Within r2SCAN+rVV10 on rescaled r2SCAN geometries, a He interstitial in NiAl (Pm-3m, no. 221) (in equilibrium with helium at 1 bar, assuming no compound precipitates) (remark: not checked against measurements) is found to have a common logarithm of the equilibrium He-to-host atom ratio in solid solution at 100 °C of -73.8, a common logarithm of the equilibrium He-to-host atom ratio in solid solution at 400 °C of -43.3 and a common logarithm of the equilibrium He-to-host atom ratio in solid solution at 800 °C of -29.2.
A He interstitial in Co (Fm-3m, no. 225) (ferromagnetic, 1 bar He, assuming no compound formation) was studied in RPBE (remark: not checked against measurements), where its common logarithm of the equilibrium He-to-host atom ratio in solid solution at 100 °C equals -68.0, its common logarithm of the equilibrium He-to-host atom ratio in solid solution at 400 °C equals -40.3 and its common logarithm of the equilibrium He-to-host atom ratio in solid solution at 800 °C equals -27.4.
A He interstitial in VSi2 (P6222, no. 180) (in equilibrium with helium at 1 bar, assuming no compound precipitates) was studied in PBEsol on rescaled r2SCAN geometries (remark: not checked against measurements), where its common logarithm of the equilibrium He-to-host atom ratio in solid solution at 100 °C equals -73.7, its common logarithm of the equilibrium He-to-host atom ratio in solid solution at 400 °C equals -43.6 and its common logarithm of the equilibrium He-to-host atom ratio in solid solution at 800 °C equals -29.7.